DFT results

* Ga3AlP4 [P-43m], W_Ga, alloy with ordered site occupancies: HSE06 hybrid DFT distance from the W atom to its nearest neighbour, P (charge +1) 2.36 Å, displacement of the W atom from the lattice site (charge +1) 0.01 Å, distance from the W atom to its nearest neighbour, P (charge 0) 2.35 Å, displacement of the W atom from the lattice site (charge 0) 0.01 Å, distance from the W atom to its nearest neighbour, P (charge -1) 2.33 Å, displacement of the W atom from the lattice site (charge -1) 0.01 Å